Relaxed structures from a DFT study of the aqueous cleavage of the Zn-Se bond of Zn(OH)(H2O)2-SeH (a cluster model of ZnSe) by HF; 3 further explicit waters

They can include metastable forms and fragments. Learned potentials proposed many of the starting structures.

The reactants' complex (1 F, 13 H, 6 O, 1 Se and 1 Zn atoms, singlet), relaxed in B3LYP-D4 in a continuum of water:
22
pbc="F F F"
O -0.265 -2.185 -0.206
Zn 1.393 -1.086 0.328
O 1.615 -0.29 -1.539
O 0.586 0.422 1.42
Se 3.24 -2.287 1.247
F -0.322 1.211 -2.079
O -2.051 -0.024 1.722
O 0.371 2.656 -0.033
O -2.032 -0.366 -1.001
H -0.638 -2.711 0.52
H 0.854 0.335 -1.804
H 2.44 0.204 -1.663
H -0.377 0.255 1.622
H 0.585 1.287 0.918
H 3.24 -1.51 2.5
H 1.204 3.104 -0.242
H -2.541 0.756 2.024
H -2.754 -0.576 -1.611
H 0.1 2.191 -0.873
H -2.22 -0.082 0.753
H -1.428 0.284 -1.474
H -1.001 -1.589 -0.529

The products' complex (1 F, 13 H, 6 O, 1 Se and 1 Zn atoms, singlet), relaxed in B3LYP-D4 in a continuum of water:
22
pbc="F F F"
O -0.909 1.065 -0.738
Zn 0.756 1.003 0.375
O 1.635 -0.8 0.128
O 1.947 2.364 -0.508
Se 0.266 2.882 -3.239
F 0.418 1.214 2.228
O -0.279 -2.445 0.899
O -1.712 -1.42 -1.209
O -0.84 -0.96 3.063
H -0.702 1.541 -1.587
H 0.991 -1.529 0.376
H 1.922 -0.983 -0.782
H 2.104 3.181 -0.004
H 1.521 2.643 -1.376
H 0.939 1.76 -3.92
H -1.781 -0.744 3.154
H -2.665 -1.556 -1.099
H -0.54 -1.984 1.745
H -1.253 0.153 -0.975
H -1.289 -1.898 -0.456
H -0.127 -3.376 1.122
H -0.402 -0.109 2.803

An intermediate (1 F, 13 H, 6 O, 1 Se and 1 Zn atoms, singlet), relaxed in B3LYP-D4 in a continuum of water:
22
pbc="F F F"
O 2.415 -0.784 0.882
Zn 1.228 0.867 0.426
O 0.69 0.164 -1.424
O -1.789 0.957 -1.981
Se 2.145 3.064 0.521
F -0.308 0.384 1.541
O -2.44 1.628 0.579
O -1.106 -2.11 1.097
O 0.945 -2.471 -0.616
H 2.062 -1.554 0.363
H -0.236 0.442 -1.685
H 0.699 -0.819 -1.396
H -1.81 1.735 -2.558
H -2.088 1.28 -1.091
H 1.864 3.219 1.96
H -0.86 -1.171 1.289
H -2.359 2.574 0.773
H -1.651 1.209 1.005
H 3.345 -0.682 0.624
H -1.978 -2.062 0.677
H 1.088 -3.366 -0.955
H 0.143 -2.504 -0.03

The products' complex (1 F, 13 H, 6 O, 1 Se and 1 Zn atoms, singlet), relaxed in B3LYP-D4 in a continuum of water:
22
pbc="F F F"
O -2.157 0.184 -0.816
Zn -0.152 -0.09 -0.016
O -0.009 -1.906 -1.14
O 0.564 0.991 -1.726
Se 2.942 2.854 -0.315
F -0.792 -1.024 1.609
O -1.379 -3.363 0.677
O 1.912 -0.192 0.561
O -0.338 1.865 0.925
H -2.604 0.958 -0.435
H -0.504 -2.603 -0.636
H -0.428 -1.857 -2.013
H 1.229 1.663 -1.422
H -0.135 1.5 -2.166
H 2.218 3.69 0.662
H -2.742 -0.566 -0.62
H 2.019 -0.383 1.507
H -1.192 -2.524 1.183
H 0.487 2.354 0.739
H 2.323 0.702 0.424
H -0.876 -4.058 1.127
H -0.386 1.806 1.893
